First-principles data

HSE06 hybrid DFT predicts that trigonal Sn₂As₂Te₅ (space group P-3m1, trigonal) (-1% (0001) biaxial strain) has a computed band-gap energy of 0.30 eV.

HSE06 hybrid DFT gives orthorhombic LiSb₃O₄Br₂ (space group Amm2, orthorhombic) (keeping the LiSb₃O₄Cl₂ lattice) a computed band-gap energy of 2.32 eV.

DFT (PBEsol) gives Ti4S5O (space group C2) a computed band-gap energy of 0.00 eV.

SG4 gives AuPt2Zn (space group I-4m2) a computed band-gap energy of 0.00 eV.

HSE06 hybrid DFT predicts that Ba2Mg2TeSe3 (space group Pm) has a computed band-gap energy of 2.45 eV.

HSE06 hybrid DFT gives monoclinic AuGeTe₄ (space group C2/m, monoclinic) (+1.2% (010) biaxial strain) a computed band-gap energy of 0.00 eV.

sX-LDA gives tetragonal BiIn₄Sb₃ (space group I4mm, tetragonal) (at a pressure of 1.5 GPa) a computed band-gap energy of 0.00 eV.

HSE03 predicts that rhombohedral Al₂Ti₃ (space group R-3m, rhombohedral) has a computed band-gap energy of 0.00 eV.

r2SCAN meta-GGA predicts that LuGaAl2O6 (space group R3m) has a computed band-gap energy of 3.51 eV.

HISS predicts that orthorhombic perovskite lanthanum gallate has a computed band-gap energy of 6.47 eV. As measured, it has a band gap of 4.4 eV (orthorhombic perovskite).

r2SCANh gives CdHgS2 (space group P-4m2) (at 8 GPa) a computed band-gap energy of 1.30 eV.

HSE06 hybrid DFT predicts that orthorhombic Ga₅InPAs₅ (space group Pmm2, orthorhombic) (keeping the InGa₅PSb₅ lattice) has a computed band-gap energy of 0.00 eV.

DFT-LDA gives AgBS2 (space group I-42d) a computed band-gap energy of 1.85 eV.

DD-r2SCANH predicts that TlGaSSe (space group C2/m) has a computed band-gap energy of 0.96 eV.

DFT-LDA gives tetragonal GaAuSe₂ (space group P-4m2, tetragonal) (keeping the AgGaSe₂ lattice) a computed band-gap energy of 0.00 eV.

TASK gives orthorhombic AlGa₂YN₄ (space group Pmm2, orthorhombic) a computed band-gap energy of 2.73 eV.

HSE06 hybrid DFT gives monoclinic SnCaNa₂STe₃ (space group Cm, monoclinic) a computed band-gap energy of 1.88 eV.

SCAN0 predicts that orthorhombic ordered Mg₀.₂₅Zn₀.₇₅S₀.₂₅Se₀.₇₅ (space group Pmm2, orthorhombic) has a computed band-gap energy of 3.76 eV.

LAK gives tetragonal Ti₃Nb (space group I4/mmm, tetragonal) a computed band-gap energy of 0.00 eV. As measured, Ti3Nb (phase not stated) has a band gap of 0 eV (a metal, no gap).

DFT (PBEsol) gives tetragonal InPtRu₂ (space group I4/mmm, tetragonal) a computed band-gap energy of 0.00 eV.

HSE06 hybrid DFT predicts that tetragonal ordered Mg₀.₅Cd₀.₅SnP₂ (space group I-4, tetragonal) has a computed band-gap energy of 1.69 eV.

HISS gives tetragonal TiScS (space group P4/nmm, tetragonal) a computed band-gap energy of 0.00 eV.

HSE06 hybrid DFT predicts that monoclinic ordered Cd₀.₂₅Zn₀.₇₅WS₄ (space group P2, monoclinic) has a computed band-gap energy of 0.00 eV.

HISS gives tetragonal Zn₂LiAu₃ (space group P4/mmm, tetragonal) a computed band-gap energy of 0.00 eV.